{"compound": "O vacancy near an interface of the HfO2/SiO2/Si(110) stack", "system": "0.1 Å into the amorphous HfO2 from interface 2, the first interface of SiO2 with HfO2, at a site bonded to 2 Hf + 1 Si", "method": "TASK", "remark": "one site in one model; a nearby site is lower; a lower state of another sort isn't counted; a lower structure may be missing; the same calculation in HSE06 missed its lab check", "energy of the +2/+1 charge transition level above the valence-band maximum of silicon [eV]": 0.16}
{"compound": "regular Si-Si bond with 2 added Cl atoms near the nitrided SiO2/Si(001) interface", "system": "in the silicon, 1.2 Å away from interface 1", "method": "HISS", "remark": "one site in one model; one charge is only metastable; the defect moves or rebonds away from this site; the same calculation in HSE06 missed its lab check", "energy of the +1/0 charge transition level above the valence-band maximum of silicon [eV]": -0.46, "energy of the 0/-1 charge transition level above the valence-band maximum of silicon [eV]": 2.00}